Simulation summary

PBEsol ΔSCF on HSE06 geometries predicts that a Si atom (bonded to 1 H at 1.49 Å and 3 Si at 2.32 to 2.33 Å; bonded to the added H; 2.0 Å into the Si from the interface) at a Si vacancy with added H (charge -1; 3.0 Å into the Si from the interface) in a stack of SiO2 on Si(001) (model 3) (remark: atoms' shifts narrowly missed their lab check; one small model of the interface; atoms move off their sites; the frozen core made Si's shifts 12% too large in test molecules) has a core-level Si 2p binding-energy shift (relative to the mean line inside the Si without the defect) of -0.48 eV, an initial-state part of the Si 2p shift (relative to the mean line inside the Si without the defect) of -0.71 eV and a final-state (screening) part of the Si 2p shift (relative to the mean line inside the Si without the defect) of 0.23 eV.